DFT results

According to transition-state theory on rev-vdW-DF2//r2SCAN+rVV10 (no better than guessing on published processes), the initial uptake of (cyclopentadienyl)tris(dimethylamido)hafnium with no inhibitor on bare Cu(111) versus amorphous InGaZnO4 with 6.9 OH per nm² (precursor at 10 Pa) (remark: this method missed its lab check on sticking probabilities; first steps on ideal surfaces, not a film's selectivity; one patch of a glass that a learned potential made; the slab has a lower form; this approach missed its lab check on selectivity; uptake on Cu(111) may be too high; uptake on InGaZnO4 may be too high) has a decadic logarithm of the uptake rate ratio r(Cu(111))/r(InGaZnO4) at 150 °C of -1.6, a decadic logarithm of the uptake rate ratio r(Cu(111))/r(InGaZnO4) at 250 °C of -2.5 and a decadic logarithm of the uptake rate ratio r(Cu(111))/r(InGaZnO4) at 350 °C of -3.1.